Calculated properties

| compound | space group | system | method | result |
|---|---|---|---|---|
| AlNi | Pm3̄m | Cl_Ni–O_Ni pair (with O off-center), CsCl structure, 108-atom host supercell, relaxed distance 3.03 Å, ideal site distance 2.86 Å, no common host neighbors, O with 4 Al and 1 Ni neighbors | r2SCAN | nearest O–Al separation 1.98 Å; offset Δr(O) from the lattice site 1.11 Å |
| O-decorated Σ11 (113)[11̄0] STGB of FCC Al | - | interstitial dopant, areal concentration 1.08×10¹⁸ m⁻² | r2SCAN | shortest O-Al contact 1.86 Å; grain boundary expansion relative to the clean boundary, measured along the boundary normal 0.04 Å |